Computed values

## clean Rh(111) single-crystal surface, ordered monolayer of the sulfonic acid C4H10O3S (R-SO3H → RSO3* + ½ H2, R = butyl), surface density 4.02 molecules per nm², 1 in each cell
r²SCAN+rVV10 on rev-vdW-DF2 geometries results
remark: not checked against measurements
energy of reaction per attached molecule starting from the unfunctionalised substrate and the gas (negative if downhill): -1.74 eV
work function of the bare surface: 5.24 eV

## amorphous oxide of Ga and Zn in the atomic ratio 2:1, Ga atom (bonded to 4 O; 4.00 Å from the defect) at interstitial H (charge +1; as a hydroxyl; nearest metals Ga at 2.3 Å, Zn at 2.6 Å, Zn at 2.6 Å, Ga at 3.0 Å and Zn at 3.3 Å)
r2SCAN results
remark: such values missed their lab check; a learned potential made the glass
gallium-71 quadrupolar coupling C_Q: -15.8 MHz
EFG asymmetry parameter η: 0.76

## Pt (Fm-3m), Ge migration by the vacancy mechanism, path: the lowest for long-range travel, on Pt's site, paired with a vacancy of Pt
RPBE results
remark: the same calculation in PBEsol missed its lab check
ΔP_min, lowest principal value of the transition-state elastic dipole tensor less the orientational average of the ground-state one (P > 0 for expansion): 2.1 eV
intermediate principal value of the saddle-point elastic dipole tensor relative to the orientation-averaged ground state (positive = expansive): 2.1 eV
maximum eigenvalue of the elastic dipole difference P_saddle − ⟨P_gs⟩, with ⟨ ⟩ the average over orientations (positive = expansive): 7.6 eV

## amorphous indium gallium zinc oxide with an atomic ratio of In:Ga:Zn = 2:3:1, O atom (neighbours Ga at 1.83 Å (which has 4 O), Ga at 1.91 Å (5 O), Zn at 1.91 Å (4 O); 1.79 Å from the defect) at an O vacancy (charge +2; the missing O was bonded to 1 In, 1 Ga and 1 Zn; nearest metals Zn at 1.7 Å, Ga at 1.9 Å, In at 2.3 Å, Ga at 3.5 Å and Ga at 3.8 Å)
HSE06 on r²SCAN geometries results
remark: such values missed their lab check; a learned potential made the glass
electric quadrupole coupling constant C_Q of the O-17 nucleus: 5.25 MHz
EFG asymmetry parameter η: 0.49